DFT results

crystal	symmetry	case	theory	remark	result
wurtzite GaN	P63mc	B on Ga's site next to Mn on Ga's site, charge -1, spin 5/2, about C1 symmetry, nucleus: N with 3 Ga at 1.91 Å and 1 Mn at 2.08 Å, 2.08 Å from the atom with the most spin	PBEsol on HSE06 geometries	-	isotropic ¹⁴N hfcc 1.76 MHz; dipolar hyperfine coupling T of ¹⁴N (A∥ = A_iso + 2T) 0.41 MHz; ¹⁴N NQCC -1.38 MHz; spin density integrated over the atom's Voronoi cell 0.093 electrons
aluminum nitride (AlN)	-	Zr_Al–O_N complex, charge 0, spin 1, about Cs symmetry, nucleus: N with 4 Al at 1.91 to 1.93 Å and 1 Zr at 2.69 Å, 2.69 Å from the atom with the most spin	HSE06	the ground state is unsure	isotropic ¹⁴N hfcc 7.74 MHz; dipolar hyperfine coupling T of ¹⁴N (A∥ = A_iso + 2T) -0.87 MHz; ¹⁴N NQCC 0.86 MHz; electric field gradient asymmetry parameter 0.24; spin density integrated over the atom's Voronoi cell 0.088 electrons; spin-up minus spin-down s occupation in the atom's PAW sphere 0.005 electrons
BN	F-43m	Mg on B's site next to interstitial H, charge +1, spin 1/2, about Cs symmetry, nucleus: N with 4 B at 1.55 to 1.57 Å, 2.36 Å from the atom with the most spin	DD-PBE0 on HSE06 geometries	probably depends on the cell's size	isotropic ¹⁴N hfcc 3.64 MHz; dipolar hyperfine coupling T of ¹⁴N (A∥ = A_iso + 2T) 3.79 MHz; ¹⁴N NQCC 0.51 MHz; spin density integrated over the atom's Voronoi cell 0.059 electrons
β-Si3N4	P63/m	Ge on Si's site next to Si on N's site, charge +2, spin 1/2, on the N site with 3 Si at a mean 1.74 Å, about Cs symmetry, nucleus: N with 3 Si at 1.73 to 1.74 Å, 3.32 Å from the atom with the most spin, mean of 2 alike	DD-PBE0 on HSE06 geometries	-	isotropic ¹⁴N hfcc 12.9 MHz; dipolar hyperfine coupling T of ¹⁴N (A∥ = A_iso + 2T) 1.75 MHz; ¹⁴N NQCC -2.34 MHz; spin density integrated over the atom's Voronoi cell 0.036 electrons
sinoite (Si2N2O)	-	B_Si–Al_Si complex, charge 0, spin 1, about C1 symmetry, nucleus: N with 1 B at 1.58 Å, 1 Si at 1.77 Å and 1 Al at 1.93 Å, with the most spin	DD-PBE0 on HSE06 geometries	-	isotropic ¹⁴N hfcc 14.7 MHz; dipolar hyperfine coupling T of ¹⁴N (A∥ = A_iso + 2T) 20.0 MHz; ¹⁴N NQCC 4.85 MHz; spin density integrated over the atom's Voronoi cell 0.855 electrons
monoclinic HfO2	P21/c	Ti on Hf's site next to interstitial N, charge +2, spin 1/2, about C1 symmetry, nucleus: N with 2 O at 1.35 to 1.36 Å, 3 Hf at 2.43 to 2.93 Å and 1 Ti at 2.59 Å, part of the defect and with the most spin	r2SCAN on HSE06 geometries	in a test radical the isotropic part was over 25% off the all-electron value	isotropic ¹⁴N hfcc 62.7 MHz; dipolar hyperfine coupling T of ¹⁴N (A∥ = A_iso + 2T) 42.9 MHz